First-principles data

## ordered Hf0.5Zr0.5O2 in Pc, O–W defect pair (O(i)–W(Hf)), polar orthorhombic phase, Hf and Zr in alternate (001) planes, charge +1, spin 1/2, about C1 symmetry, nucleus: O with 1 W at 1.91 Å, 1 O at 1.97 Å, 1 Hf at 2.18 Å and 1 Zr at 2.46 Å, part of the defect, 1.97 Å from the atom with the most spin
r2SCAN on HSE06 geometries results
remark: this charge is never the stable one
spin density integrated over the atom's Voronoi cell: 0.359 electrons

## o-hafnium(IV) oxide in Pca21, C–C defect pair (C(O)–C(O)), charge +1, spin 1/2, on the O site with 4 Hf at a mean 2.18 Å and the O site with 4 Hf at a mean 2.18 Å, about C1 symmetry, nucleus: Hf with 5 O at 2.03 to 2.22 Å and 2 C at 2.23 to 2.26 Å, 2.23 Å from the atom with the most spin
r2SCAN on HSE06 geometries results
remark: the electron may be partly the host's own
spin density integrated over the atom's Voronoi cell: 0.119 electrons

## zinc-blende SiGe in F-43m, vanadium (V, which isn't a vacancy) on Si's site, an ordered alloy, charge -1, spin 1, about Td symmetry, nucleus: Ge with 4 Si at 2.39 to 2.40 Å, 6.06 Å from the atom with the most spin, mean of 12 alike
HSE06 results
spin density integrated over the atom's Voronoi cell: -0.005 electrons
s contribution to the site's PAW-sphere spin magnetisation: -0.001 electrons
p-orbital spin population in the atom's PAW sphere: -0.002 electrons

## 4H-SiC in P63mc, vanadium (V, which isn't a vacancy) on Si's site next to interstitial F, 4H polytype, charge -1, spin 1/2, on the hexagonal site of Si, about Cs symmetry, nucleus: Si with 1 F at 1.88 Å and 4 C at 1.91 to 1.94 Å, 3.08 Å from the atom with the most spin, mean of 2 alike
r2SCAN on HSE06 geometries results
spin density integrated over the atom's Voronoi cell: 0.011 electrons

## germanium, C–Bi defect pair (C(Ge)–Bi(Ge)), at the measured lattice, charge 0, spin 1/2, about C3v symmetry, nucleus: Ge with 4 Ge at 2.45 to 2.46 Å, 5.88 Å from the atom with the most spin, mean of 3 alike
HSE06 results
spin density integrated over the atom's Voronoi cell: 0.009 electrons
s contribution to the site's PAW-sphere spin magnetisation: 0.002 electrons
p-orbital spin population in the atom's PAW sphere: 0.004 electrons

## α-quartz SiO2 in P3221, Ga on Si's site next to interstitial K, charge +1, spin 1/2, about C1 symmetry, nucleus: Si with 4 O at 1.59 to 1.63 Å, 3.89 Å from the atom with the most spin
PBEsol on HSE06 geometries results
remark: HSE06, which gave the structure, may spread the hole too far
spin density integrated over the atom's Voronoi cell: 0.000 electrons

## diamond cubic Si in Fd-3m, Ag on Si's site next to interstitial H, charge 0, spin 1, about C3v symmetry, nucleus: Si with 3 Si at 2.32 to 2.33 Å and 1 Ag at 2.44 Å, with the most spin, mean of 3 alike
r2SCAN on HSE06 geometries results
remark: not fully relaxed
spin density integrated over the atom's Voronoi cell: 0.284 electrons

## monoclinic zirconium(IV) oxide in P21/c, F–Ge defect pair (F(i)–Ge(Zr)), charge 0, spin 1/2, about C1 symmetry, nucleus: Zr with 7 O at 2.08 to 2.36 Å and 1 F at 2.15 Å, 2.21 Å from the atom with the most spin
HSE06 results
remark: a lower, rearranged state exists
spin density integrated over the atom's Voronoi cell: -0.015 electrons
s contribution to the site's PAW-sphere spin magnetisation: -0.003 electrons
p-orbital spin population in the atom's PAW sphere: -0.001 electrons
d-orbital spin population in the atom's PAW sphere: -0.011 electrons

## BN in F-43m, Si on B's site next to interstitial H, charge +1, spin 1/2, about C3v symmetry, nucleus: Si with 1 H at 1.63 Å and 4 N at 1.70 Å, part of the defect, 1.63 Å from the atom with the most spin
r2SCAN on HSE06 geometries results
remark: this charge is never the stable one
spin density integrated over the atom's Voronoi cell: 0.031 electrons

## zinc-blende GaP in F-43m, Ru on Ga's site, charge -1, spin 1, about C3v symmetry, nucleus: Ga with 4 P at 2.37 to 2.38 Å, 3.73 Å from the atom with the most spin, mean of 3 alike
HSE06 results
remark: the ground state is unsure
spin density integrated over the atom's Voronoi cell: 0.001 electrons
s contribution to the site's PAW-sphere spin magnetisation: -0.002 electrons
p-orbital spin population in the atom's PAW sphere: -0.003 electrons
d-orbital spin population in the atom's PAW sphere: 0.003 electrons

## indium monophosphide, S–O defect pair (S(P)–O(P)), charge +1, spin 1/2, about Cs symmetry, nucleus: In with 1 O at 2.30 Å and 3 P at 2.57 to 2.59 Å, 3.74 Å from the atom with the most spin, mean of 2 alike
DD-PBE0 on HSE06 geometries results
remark: this charge is never the stable one
spin density integrated over the atom's Voronoi cell: 0.070 electrons

## theta-aluminum(III) oxide, H–Si defect pair (H(i)–Si(Al)), charge +1, spin 1/2, on the Al site with 4 O at a mean 1.77 Å, about C1 symmetry, nucleus: O with 1 H at 1.41 Å and 3 Al at 1.80 to 1.94 Å, 1.41 Å from the atom with the most spin
r2SCAN on HSE06 geometries results
remark: this charge is never the stable one
spin density integrated over the atom's Voronoi cell: 0.201 electrons